Within r2SCAN + spin-orbit coupling, ZnBeTe2 (Cm) is found to have a spin splitting ΔE_VB of 0.00 meV, a valence-band linear Rashba/Dresselhaus spin-splitting coefficient of 0.11 eV Å and an energy separation of the spin-split conduction bands of 15 meV.